| Formula | Symmetry | Theory | Remark | Electron band mass [m_0] |
|---|---|---|---|---|
| monoclinic PbMg3TeSSe2 | Cm | MS2 | - | 0.68 |
| monoclinic ordered Hf0.25Zr0.75O2 | Pm | AM05 | - | 1.09 |
| triclinic Mg4Sn3GeSb8 | P1 | DFT-LDA | doubtful: the gap is so narrow that the bands may be inverted | 0.03 |
| trigonal CsKSeS | P3m1 | DFT (r2SCAN) | - | 0.45 |
| AgRhGeS4 | Imma | DFT (PBEsol) | - | 0.43 |
| Ti3Pt3SnSi2 | Imm2 | DFT (PBEsol) | doubtful | 0.57 |
| rhombohedral sodium lithium tin fluoride NaLiSn2F6 | R3 | DFT (r2SCAN) | doubtful | 0.64 |
| orthorhombic Cd2Mg2S3Se | Amm2 | hybrid DFT (HSE06) | - | 0.21 |
| tetragonal YAsO2F2 | P-4m2 | DFT (r2SCAN) | - | 0.71 |
| rhombohedral CaB2GeO6 | R-3 | DFT (r2SCAN) | - | 1.31 |
| tetragonal RbCdPO4 | I-4 | TASK | - | 0.64 |
| monoclinic CaBiS2Br | C2/m | DFT-LDA | - | 0.36 |
| monoclinic ordered Ga0.2Al0.8As | Cm | DFT (PBEsol) | doubtful | 0.32 |
| rhombohedral magnesium lanthanum tantalum oxide Mg2LaTaO6 | R-3 | GAM | doubtful | 6.34 |
| K3In2I5 | I4/mmm | DFT (PBEsol) | - | 0.30 |
| triclinic Rh2Cl2I3Br | P1 | rVV10 | - | 0.97 |
| monoclinic La2Lu2S4TeSe | C2 | rev-vdW-DF2 | - | 0.47 |
| trigonal Mg3HgS2Te2 | P3m1 | OFR2 | - | 0.16 |
| triclinic Na2YAgI5Br | P1 | DFT (PBEsol) | doubtful | 1.17 |
| trigonal BaTiAs2S8 | P-3 | DFT (r2SCAN) | - | 1.30 |
| cubic intermetallic MgNbOsGa | F-43m | LAK | - | 0.40 |
| RbAcS2 | P63/mmc | DFT (r2SCAN) | - | 0.65 |
| HfMo2O8 | P-3m1 | vdW-DF2 | - | 0.97 |
| orthorhombic ordered In0.2Ga0.8P | Imm2 | GAM | - | 0.12 |
| rhombohedral rubidium tantalum oxide RbTaO3 | R-3 | TASK | - | 2.99 |
| triclinic Cu2GaAlSeS3 | P1 | GAM | - | 0.21 |
| rhombohedral indium scandium aluminum oxide In2ScAlO6 | R-3 | EV93 | - | 0.36 |
| triclinic CaInGaTe2S2 | P1 | TASK | doubtful | 0.61 |
| Ba5Bi2OS | P4/mmm | DFT (PBEsol) | - | 0.17 |
| monoclinic CaCdH2O2F2 | Pm | r2SCAN+D3(BJ) | - | 0.49 |
| trigonal Al2NP | P3m1 | rSCAN | doubtful: the gap is so narrow that the bands may be inverted | 0.23 |
| orthorhombic strontium zinc oxide SrZn2O3 | Immm | optB86b-vdW | - | 0.28 |